compound, space group, case, functional, remark, result
orthorhombic W₃Mo₂Ni intermetallic, Amm2, -, r2SCAN meta-GGA, -, volume 15.0 Å³/atom
rhombohedral Cd₅S₃Te₂, R3m, -, Stillinger-Weber (force field), -, elastic constant C44 26.98 GPa; Poisson's ratio (Hill average) 0.268; longitudinal speed of sound in a polycrystal 4.045 km/s; transverse speed of sound in a polycrystal 2.278 km/s; elastic Debye temperature 247.9 K
tetragonal SrCo₂GeP, I4mm, "(100) surface, 7.5 Å thick film", HSE06 hybrid DFT, -, theoretical band gap 0.00 eV
titanium chloride (TiCl₂), -, "vanadium atom occupying a Ti lattice site in a sheet, 1 out of 12", r2SCAN meta-GGA, -, ionization potential 3.97 eV
HfZr3Se4H8, R3m, -, HSE06 hybrid DFT, -, density 6.654 g/cm³; mean distance to the nearest neighbour 2.171 Å; lattice constant a 6.978 Å; lattice constant c 13.78 Å; mean distance from Hf to its 6 nearest neighbours 2.086 Å; mean distance from Zr to its 6 nearest neighbours 2.098 Å
tetragonal Nb₅CrMn₄ intermetallic, P4/mmm, "(110) surface, 8.6 Å thick film", r2SCAN meta-GGA, -, surface energy 2.31 J/m2
monoclinic magnesium boride (MgB₇), C2/m, "Sb atom occupying a Mg lattice site (SbMg) (12-fold site), 1 out of 8", DFT-LDA, -, theoretical gap between filled and empty levels 0.000 eV
NbNiCuAl, F-43m, "(110) surface, 10.6 Å film", HSE06 hybrid DFT, -, work function 4.64 eV
zinc-blende ZnS, F-43m, "Sn atom occupying a Zn lattice site (SnZn), 1 out of 16", HSE06 hybrid DFT, -, lattice constant a 5.489 Å; mean distance from the doped site to its 4 nearest neighbours 2.722 Å; change in volume per atom 3.556 %
orthorhombic bismuth gallium oxide (BiGaO₃), Pmc2₁, "(010) surface, 17.6 Å thick film", HSE06 hybrid DFT, -, theoretical smallest direct gap 2.948 eV
tetragonal Sc₂Zn intermetallic, I4/mmm, -, TM, doubtful: it includes the strain energy of another functional's geometry, formation energy -0.21 eV/atom
tetragonal NbRu₂Ni intermetallic, P4/mmm, "Hf atom occupying a Nb lattice site (HfNb), 1 out of 8", DFT (PBEsol), -, density of states within about 0.4 eV of the Fermi level 0.856 states/eV per atom